GGA-PBEsol predicts that the band of the wag of NH2 bonded to Mo (mixed with the Mo-N stretch of NH2 bonded to Mo; one mode per cell) at the reacting site after the step O-MoCl4* + NH3 → O-MoCl3(NH2)* + HCl (earlier: MoCl5 binds at O-H and loses Cl as HCl) on OH-terminated α-cristobalite SiO$_2$(101) with 4.9 single Si-OH groups per nm² (cell area 1.6 nm²) (remark: such values missed their lab check in r2SCAN+rVV10; the product may have lower forms; less sure, as it couples to atoms that were held) has a harmonic vibrational frequency of 701 cm⁻¹.
ωB97M-V/SMD//B3LYP-D4 predicts that the aqueous cleavage of the Si-N bond of Si(NH2)3-NHSiH3 (a cluster model of silicon nitride) by water (helped by NH4⁺) (explicit solvation by 3 further H2O, 1 mol dm⁻³ etchant, by an associative mechanism) (remark: this method missed its lab check) has a reactant complex (RC) electronic energy relative to infinitely separated reactants of -47.2 kJ mol⁻¹, an electronic energy of the first transition state (Si–O bond formation with hydrogen transfer) with respect to the isolated reactants of -21.0 kJ mol⁻¹, an electronic energy of intermediate 1 (adduct) referenced to the infinitely separated reactants of -85.1 kJ mol⁻¹, a relative electronic energy of TS2 (H transfer, separated reactants as zero) of -60.8 kJ mol⁻¹, a relative electronic energy of the second intermediate (adduct, separated reactants set to zero) of -102.9 kJ mol⁻¹ and a third-step (H transfer) transition-state electronic energy relative to the reactants at infinite separation of -78.9 kJ mol⁻¹.
PBE0-D3(BJ) on r2SCAN+rVV10 geometries gives the reaction Si-CH3 + CH3OH → Si-OCH3 + CH4 of one molecule with one Si-CH3 bond in hydrogenated amorphous silicon carbonitride (SiCN:H) with 39% H (modelled as Si36N22C28H54) (at one 1.87 Å bond picked for a low transition state, with the attacked Si bonded to 2 N and 2 C, and the leaving C to 3 H and 1 Si at angles of 109°, 110° and 114° to the bond) (remark: not checked against measurements; the glass is a bond-switching model) a ΔE(free molecule + empty glass → pre-reaction complex) of -0.40 eV.
PBE0-D3(BJ)/SMD//B3LYP-D4 predicts that the splitting of the Zn(OH)(H$_2$O)$_2$-OGa(OH)$_2$(H$_2$O) cluster at its Zn-O linkage by HF$_2$⁻ in aqueous medium (model for IGZO, ITO and other In, Ga, Zn or Sn oxides) (plus 3 explicit H2O, etchant conc. 1 M, route beginning with attachment of the incoming group to the metal) (remark: this method missed its lab check; includes the metal's uptake of water; the metal may hold too few waters; forms with a further bridge, which can be much lower, were left out) has a Gibbs free energy of the product complex relative to the separated reactants at 25 °C of -8.5 kJ mol⁻¹.